| compound | space group | case | theory | result |
|---|---|---|---|---|
| MnFeCo6 | Amm2 | interstitial F | r2SCAN | binding energy of one added F atom -0.58 eV; volume that one added F atom takes up 14.0 Å³; change of the cell's net moment with one F atom added 0.76 μB |
| Sr3Ga2O6 | R-3 | - | HSE06 | formation energy -2.46 eV per atom |
| Te3SeO8 | P-1, no. 2 | - | HSE06 | calculated band gap 3.98 eV |
| MgIn2Te2S2 | R-3m, no. 166 | - | HSE06+D3 | volume 27.6 Å³ per atom |
| Ag2MgSiTe4 | I-4, no. 82 | - | r2SCAN+rVV10 | formation energy -0.30 eV per atom |
| MnSiO3 | C2/c, no. 15 | neutral O vacancy | r2SCAN | change of the net moment by a vacancy 0.00 μB |
| Zr4CoCu | I422 | - | r2SCAN | largest atomic moment 0.77 μB; magnetisation 0.00 T; size of the spin polarisation at Fermi level 0.00 %; lead of parallel spins over the best other order -6 meV per magnetic atom |
| CaCu5-type LaNi5 | P6/mmm, no. 191 | double counting: fixed, kelvin: 600 | r2SCAN+DMFT at 600 K with a fixed double counting | magnetic ions' share of the states at the poorer edge of the gap by DMFT, taken as 0 if there is no gap or a wide band sets it 0.00 % |